Formula	Space group	Case	Method	Remark	on-site magnetic moment of Fe in the +3 charge state, integrated over the PAW sphere [Bohr magnetons]	on-site magnetic moment of Fe in the +2 charge state, integrated over the PAW sphere [Bohr magnetons]	on-site magnetic moment of Fe in the +1 charge state, integrated over the PAW sphere [Bohr magnetons]	on-site magnetic moment of Fe in the 0 charge state, integrated over the PAW sphere [Bohr magnetons]	on-site magnetic moment of Fe in the -1 charge state, integrated over the PAW sphere [Bohr magnetons]	on-site magnetic moment of Fe in the -2 charge state, integrated over the PAW sphere [Bohr magnetons]
PZT 50/50 (Pb2ZrTiO6)	R3m	Fe_Pb, Wyckoff 3a site, 9-fold coordinated by O, mean neighbour distance 2.77 Å	r²SCAN	a lower state may be missing	2.93	3.09	2.73	3.57	3.19	3.00